Calculated properties

formula & space group & method & result \\
\hline
tetragonal Al1 Ca2 Cu4 Si3 & P$\bar{4}$m2, No. 115 & r²SCAN & average partial charge on calcium by Bader partitioning 1.38 e; average partial charge on copper by Bader partitioning -0.72 e; average partial charge on aluminum by Bader partitioning 1.48 e; average partial charge on silicon by Bader partitioning -0.45 e \\
cubic Rb$_2$GeF$_6$ & Fm$\bar{3}$m, No. 225 & r²SCAN & average partial charge on rubidium by Bader partitioning 0.93 e; average partial charge on germanium by Bader partitioning 2.77 e; average partial charge on fluorine by Bader partitioning -0.77 e \\
rhombohedral Cl6 Pu1 Tl1 & R$\bar{3}$, No. 148 & r2SCAN+U & average partial charge on thallium by Bader partitioning 0.83 e; average partial charge on plutonium by Bader partitioning 2.30 e; average partial charge on chlorine by Bader partitioning -0.52 e \\
tetragonal Mo1 Rh6 Zn1 & P4/mmm, No. 123 & r²SCAN & average partial charge on molybdenum by Bader partitioning 1.10 e; average partial charge on rhodium by Bader partitioning -0.27 e; average partial charge on zinc by Bader partitioning 0.49 e \\
HfTiAs2 & R3m & r²SCAN & average partial charge on hafnium by Bader partitioning 1.72 e; average partial charge on titanium by Bader partitioning 1.39 e; average partial charge on arsenic by Bader partitioning -1.56 e \\
tetragonal Cl10 Cs3 O1 Re2 & I4/mmm, No. 139 & r2SCAN+rVV10 & average partial charge on cesium by Bader partitioning 0.88 e; average partial charge on rhenium by Bader partitioning 2.05 e; average partial charge on oxygen by Bader partitioning -0.91 e; average partial charge on chlorine by Bader partitioning -0.58 e \\
orthorhombic B1 S3 Zr4 & Cmmm, No. 65 & r²SCAN & average partial charge on zirconium by Bader partitioning 1.66 e; average partial charge on boron by Bader partitioning -2.19 e; average partial charge on sulfur by Bader partitioning -1.49 e \\
B2 TmMg & - & r²SCAN & average partial charge on thulium by Bader partitioning 0.69 e; average partial charge on magnesium by Bader partitioning -0.69 e \\
tetragonal Co2 Cr1 Mn1 & P4/mmm, No. 123 & r²SCAN & average partial charge on chromium by Bader partitioning 0.53 e; average partial charge on manganese by Bader partitioning 0.26 e; average partial charge on cobalt by Bader partitioning -0.40 e \\
C8H13NO3 & P-1 & r2SCAN+rVV10 & average partial charge on carbon by Bader partitioning 0.36 e; average partial charge on hydrogen by Bader partitioning 0.08 e; average partial charge on oxygen by Bader partitioning -1.09 e; average partial charge on nitrogen by Bader partitioning -0.71 e \\
triclinic F3 O3 V2 & P1, No. 1 & r2SCAN+U & average partial charge on vanadium by Bader partitioning 2.34 e; average partial charge on oxygen by Bader partitioning -0.86 e; average partial charge on fluorine by Bader partitioning -0.70 e \\
orthorhombic Nb2 Sb1 Zr1 & Cmcm, No. 63 & r²SCAN & average partial charge on zirconium by Bader partitioning 1.22 e; average partial charge on niobium by Bader partitioning 0.19 e; average partial charge on antimony by Bader partitioning -1.59 e \\
hexagonal Mg1 Si1 Y1 & P$\bar{6}$2m, No. 189 & r²SCAN & average partial charge on yttrium by Bader partitioning 1.48 e; average partial charge on magnesium by Bader partitioning 1.46 e; average partial charge on silicon by Bader partitioning -2.93 e \\
hexagonal Cu1 In1 Sc1 & P$\bar{6}$m2, No. 187 & r²SCAN & average partial charge on scandium by Bader partitioning 1.52 e; average partial charge on copper by Bader partitioning -0.74 e; average partial charge on indium by Bader partitioning -0.78 e \\
orthorhombic Fe5 Mn5 Si6 & Amm2, No. 38 & r²SCAN & average partial charge on manganese by Bader partitioning 0.28 e; average partial charge on iron by Bader partitioning 0.22 e; average partial charge on silicon by Bader partitioning -0.42 e \\
K3Hg(NO2)4(NO3) & Pnma & r²SCAN & average partial charge on potassium by Bader partitioning 0.90 e; average partial charge on mercury by Bader partitioning 0.96 e; average partial charge on nitrogen by Bader partitioning 0.61 e; average partial charge on oxygen by Bader partitioning -0.61 e \\